r²SCAN run on Ho1 K3 O8 V2 (P-3m1, no. 164) finished: ratio of bulk modulus to shear modulus = 1.87, P-wave velocity V_P = 4.78 km s⁻¹, transverse sound velocity = 2.67 km s⁻¹, average elastic wave velocity v_m = 2.97 km s⁻¹, θ_D = 350 K, theoretical minimum κ_L = 0.88 W/(m·K)
r²SCAN run on Pt1 Y1 Zn11 (C2/m, no. 12) (remark: metallic, and in good metals electrons carry most of the heat) finished: ratio of bulk modulus to shear modulus = 2.22, P-wave velocity V_P = 4.46 km s⁻¹, transverse sound velocity = 2.37 km s⁻¹, average elastic wave velocity v_m = 2.64 km s⁻¹, θ_D = 317 K, theoretical minimum κ_L = 0.83 W/(m·K)